{"compound": "Ge(111):H", "system": "neutral Si atom on Ge's site, surface supercell of 1.25 nm²", "method": "r²SCAN+rVV10", "remark": "this method missed its lab check", "segregation energy from the eighth atomic layer to the top atomic layer (negative if favourable) [eV]": -0.15, "segregation energy from the eighth atomic layer to the second atomic layer (negative if favourable) [eV]": -0.02, "segregation energy from the eighth atomic layer to the third atomic layer (negative if favourable) [eV]": -0.01, "segregation energy from the eighth atomic layer to the fourth atomic layer (negative if favourable) [eV]": 0.00}